DFT results

Q: What does DFT (r2SCAN) give for CaAgSi2 (Cmcm)?
A: The net moment is 0.00 μB per atom.

Task: estimate the DFT (r2SCAN) result for Cu2GaAlS4 (#82).
Answer: strain at the best match to Ge(001) that keeps its symmetry 6.9 %, smallest cell that fits Ge(001) within 2% 145 Å², strain at the best simple match to Ge(001) that keeps its symmetry 6.88 % and strain at the best simple match to Ge(001) 6.9 %

Task: estimate the r2SCAN+rVV10 with HSE06 band edges result for cubic SrN2O6(100) on rhombohedral NaLuS2(10-14).
Answer: valence offset (film less substrate) -3.50 eV and conduction offset (film less substrate) -0.965 eV

Task: estimate the r2SCAN+rVV10 result for cubic VH2(111)/fcc Cu(100), coincidence cell 4.
Answer: work of separation 2.54 J/m², shortest distance across 1.68 Å and contact potential -0.0633 eV

Task: estimate the derived from HSE06 and from an estimate of the branch point (r2SCAN) result for InGa2N3 (#36).
Answer: shifted height of the branch point above the conduction-band bottom -0.068 eV

Q: What does r2SCAN+rVV10 with HSE06 band edges give for orthorhombic FeP2(101) on trigonal La2O2S(01-11)?
A: The valence offset (film less substrate) is 1.49 eV and the conduction offset (film less substrate) is -0.979 eV.

Task: estimate the r2SCAN+rVV10 result for B2 HoRh(110)/tetragonal Ni2B(101), coincidence cell 4.
Answer: work of separation 3.56 J/m², shortest distance across 2.20 Å and contact potential -1.28 eV

Q: What does r2SCAN+rVV10 give for hexagonal AuSn(10-10)/orthorhombic SiSe2(010), coincidence cell 3 (remark: this method failed a lab check: work of separation)?
A: The work of separation is 0.256 J/m².

Task: estimate the r2SCAN+rVV10 with HSE06 band edges result for rhombohedral NaYS2(0001) on triclinic In4Sn3O12(001).
Answer: valence offset (film less substrate) 1.83 eV and conduction offset (film less substrate) 2.23 eV

Q: What does r2SCAN+rVV10 with HSE06 band edges give for the fcc Al(111)/monoclinic Cu2SiS3(010) interface (remark: this method failed a lab check: a barrier's change between two metals on one substrate)?
A: The electron barrier is 1.43 eV and the hole barrier is 1.08 eV.

Task: estimate the dielectric-dependent PBE0 result for the a-Ta0.8Hf0.2O2.4/GaN heterojunction (remark: a learned potential made the glass).
Answer: calculated insulator gap 5.75 eV

Task: estimate the r2SCAN+rVV10 result for rhombohedral CaPdF6(01-12)/sulvanite-type Cu3VSe4(110).
Answer: work of separation 0.605 J/m², shortest distance across 1.94 Å and interface dipole 1.81 eV

Task: estimate the r2SCAN+rVV10 result for Im-3m Li(111) on P3112 V6C5(0001).
Answer: work of separation 2.96 J/m², shortest distance across 2.07 Å and contact potential -2.62 eV

Task: estimate the r2SCAN+rVV10 result for fcc Cu(100)/hexagonal SrP(10-10).
Answer: shortest distance across 2.31 Å and interface dipole 2.24 eV

Task: estimate the r2SCAN+rVV10 with HSE06 band edges result for tetragonal AgGaS2(101) on cubic CdS(100).
Answer: valence offset (film less substrate) 0.208 eV and conduction offset (film less substrate) 0.369 eV

Task: estimate the r2SCAN+rVV10 result for rhombohedral Bi4Te3(10-11)/rhombohedral NaYS2(10-14).
Answer: work of separation 0.337 J/m², shortest distance across 2.91 Å and interface dipole 0.749 eV

Q: What does r2SCAN+rVV10 with HSE06 band edges give for P63/mmc InSe(0001) on Fm-3m BaTe(100)?
A: The valence offset (film less substrate) is -0.824 eV and the conduction offset (film less substrate) is -1.75 eV.

Task: estimate the r2SCAN+rVV10 result for cubic BeS(110)/orthorhombic OsAs2(010).
Answer: work of separation 0.252 J/m², shortest distance across 2.21 Å and interface dipole 0.0830 eV

Task: estimate the HSE06 with r2SCAN's spin-orbit shift result for monolayer PdSe2 stacked on monolayer MoSe2.
Answer: calculated lower sheet's gap 1.79 eV and calculated upper sheet's gap 2.25 eV

Task: estimate the HSE06+SOC result for InxGa1−xAs (x = 0.125)/InxGa1−xAs (x = 0.875), coherently strained to (001)-oriented InP.
Answer: electron barrier from the first layer into the second -0.274 eV, hole barrier from the first layer into the second 0.0273 eV, calculated first layer's gap 0.616 eV and calculated second layer's gap 0.369 eV

Q: What does r2SCAN+rVV10 with HSE06 band edges give for the fcc Au(111)/rock-salt TbN(100) interface (remark: this method failed a lab check: a barrier's change between two metals on one substrate; 4f levels left out)?
A: The electron barrier is 0.0251 eV and the hole barrier is 0.704 eV.

Task: estimate the r2SCAN+rVV10 result for Pm-3m ScPt3(111) on P3121 AlAsO4(0001) (remark: this method failed a lab check: work of separation).
Answer: work of separation 1.32 J/m²

Task: estimate the r2SCAN+rVV10 with HSE06 band edges result for M'-GdTaO4(001) on cubic SrTiO3(110) (remark: 4f levels left out).
Answer: valence offset (film less substrate) -0.810 eV and conduction offset (film less substrate) 1.46 eV

Q: What does r2SCAN+rVV10 with HSE06 band edges give for hexagonal WSe2(0001) on hexagonal PbI2(0001) [4H polytype]?
A: The valence offset (film less substrate) is 1.18 eV and the conduction offset (film less substrate) is 0.396 eV.